Calculations on the gas-phase dissociation SiF2(NEt2)⁻ → SiF2 + NEt2⁻ with ωB97M-V//ωB97X-D3(BJ) (remark: not checked against measurements) yield a ΔE_diss(0 K) of 3.06 eV.

With a collision-limit estimate on CCSD(T)//PBE0-D3(BJ), we obtain for the gas-phase reaction NiCl2(SMe2) → NiCl2 + Me2S (remark: not checked against measurements; the program warned about an electronic state) a log10(k∞,max/s⁻¹) at 200 °C of 3.4, a log10(k∞,max/s⁻¹) at 300 °C of 5.7 and a log10(k∞,max/s⁻¹) at 400 °C of 7.3.